Simulation summary

## gallium mononitride (GaN), Ge_Ga-Mn_Ga pair, charge 0, spin 5/2, about C1 symmetry, nucleus: Ga with 4 N at 1.91 to 1.96 Å, 3.18 Å from the atom with the most spin, the lower in isotropic coupling's size of 2 such
PBEsol on HSE06 geometries results
remark: the isotropic part lacks core polarization
⁶⁹Ga isotropic hyperfine coupling: 11.6 MHz
⁶⁹Ga anisotropic hyperfine parameter b (A∥ = a + 2b): 0.68 MHz